Computed values

interstitial O atom in the vicinity of the a-Al₂O₃/a-InGa₃Zn₂O₈ interface, a-InGa₃Zn₂O₈ at 5.8 Å from interface 1, charge state +2: 1 O, charge state -2: 1 Ga + 2 In + 1 Zn
functional: r²SCAN
remark: one site in one model; the glass itself may hold the carrier; the defect moves or rebonds away from this site; its depth differs with its charge; the same calculation in HSE06 missed its lab check
transition level above valence band of amorphous InGa3Zn2O8 (0/-2): 0.61 eV

the aqueous oxidation of the Si-P bond of SiH2(OH)-PH2 (a cluster model of phosphorus-doped silicon) by H2O2 with HCl, 3 further explicit waters, etchant at 1 mol/L, its parts already together, an alternative to the lowest path found, multistep oxidation
functional: LC-ωPBE-D3(BJ)/SMD//B3LYP-D4
remark: this method missed its lab check
Gibbs energy barrier at 25 °C (largest rise from the reactants or any minimum reached first): 115.6 kJ/mol

a-InGaO (In:Ga = 1:5), Ga atom (neighbours O at 1.84, 1.88, 1.94, 1.95 and 2.30 Å; nearest metal Ga at 2.81 Å; 4.32 Å from the defect) at an O vacancy with one H 3.0 Å away (charge 0; as H on metal; the missing O was bonded to 3 Ga; the metals nearest to the vacant site are Ga at 1.6 Å, Ga at 1.8 Å, Ga at 2.2 Å, Ga at 3.5 Å and Ga at 3.5 Å)
functional: HSE06 on r2SCAN geometries
remark: a learned potential made the glass; this form is never the stable one in HSE06
net s spin on the atom (in its PAW sphere): 0.003 electrons
net p spin on the atom (in its PAW sphere): 0.003 electrons
net d spin on the atom (in its PAW sphere): 0.001 electrons

CaO (bulk) [Fm-3m], etch reaction CaO(s) + 2 Hhfac(g) → Ca(hfac)2(g) + H2O(g)
functional: ωB97M-V//r2SCAN+rVV10
remark: only r2SCAN+rVV10 has a lab check's verdict
overall reaction energy per atom removed: -0.31 eV